{"formula": "polar o-phase (Pca21) ZrO₂ (101) film with 4 layers of metal ions and vacuum on both sides", "case": "polar axis c, with 1 × (F⁻ added on the positive face and O replaced by F on the negative face) per 37 Å² cell", "xc": "HSE06 on r²SCAN+rVV10 geometries", "remark": "not checked against measurements; the k-mesh can miss a band edge", "E_vac − E_CBM(bulk) at the positive polar face [eV]": 2.41, "electron affinity E_vac − EC (bulk EC, surface with negative bound polarization charge) [eV]": 3.11}
{"formula": "a free-standing (111) film of 5 cation layers cut from polar orthorhombic (Pca21) Hf0.5Zr0.5O2", "case": "polar axis c, Hf and Zr in alternate planes, at -1.5% biaxial strain, with 1 × (OH⁻ added on the positive face and H⁺ added on the negative face) per 44 Å² cell", "xc": "one-shot HSE06 on r²SCAN+rVV10 orbitals and geometries", "remark": "not checked against measurements; sensitive to the arrangement of H; the k-mesh can miss a band edge", "E_vac − E_CBM(bulk) at the positive polar face [eV]": 1.88, "electron affinity E_vac − EC (bulk EC, surface with negative bound polarization charge) [eV]": 1.47}
{"formula": "substrate-free HfO₂ film 6 cation layers thick, cut parallel to the (100) plane of the monoclinic P21/c crystal", "case": "with 2 × (O added as a peroxide) on each face per 27 Å² cell", "xc": "r²SCAN+rVV10", "remark": "not checked against measurements; the k-mesh can miss a band edge", "EA (bulk band edge, mean of both faces) [eV]": 4.79}
{"formula": "substrate-free ultrathin film of anatase-type TiO₂ (parent space group I41/amd, (101) orientation, 6 cation layers)", "case": "bare", "xc": "HSE06 on r²SCAN+rVV10 geometries", "remark": "not checked against measurements; the k-mesh can miss a band edge", "EA (bulk band edge, mean of both faces) [eV]": 4.80}